- Ba1 Ga2 Pt2 Sn4 Sr1 (Amm2, No. 38): DFT-r2SCAN ΔH_f -0.72 eV/atom
- As1 Ga2 In1 N1 P1 (P1, No. 1): DFT-PBEsol ΔH_f -0.17 eV/atom
- Al1 Ga1 Lu2 N4 (C2/m, No. 12): DFT-r2SCAN ΔH_f -1.29 eV/atom
- In1 Ti1 (Pmma, No. 51): DFT-HSE06 (remark: doubtful: it includes the strain energy of another functional's geometry) ΔH_f -0.13 eV/atom
- In2Al4AsPSb4 (Cm): DFT-PBEsol ΔH_f -0.12 eV/atom
- Ag2 In1 Zr1 (F4̄3m, No. 216): DFT (LDA) ΔH_f -0.15 eV/atom
- Mg1 Rh1 Sc1 Sn1 (F4̄3m, No. 216): DFT-PBEsol ΔH_f -0.53 eV/atom
- Cu1 Pt1 Rh1 Ta1 (F4̄3m, No. 216): DFT-PBEsol ΔH_f -0.40 eV/atom
- Cd1 Mg1 Se2 Te2 Zn2 (C2, No. 5): PBEsol+D3(BJ) (remark: doubtful: it includes the strain energy of another functional's geometry) ΔH_f -0.53 eV/atom
- AgLaZnIn2 (I4mm): DFT-r2SCAN ΔH_f -0.46 eV/atom
- Au1 Hf1 Nb1 Ta1 (F4̄3m, No. 216): DFT-PBEsol ΔH_f -0.10 eV/atom
- Ca2 Cs1 P2 Rb1 (P4mm, No. 99): TPSS ΔH_f -0.86 eV/atom
- C2 Nb3 (P4/mbm, No. 127): r2SCAN+SOC ΔH_f -0.29 eV/atom
- Ni2 Si2 Ta1 (I4/mmm, No. 139): WC (remark: doubtful: it includes the strain energy of another functional's geometry) ΔH_f -0.55 eV/atom
- HfPdNi (I4mm): PET-OMat-S (machine-learned potential) ΔH_f -0.61 eV/atom
- ordered Hg₀.₇₅Zn₀.₂₅Se (R3m, No. 160): DFT-PBEsol ΔH_f -0.30 eV/atom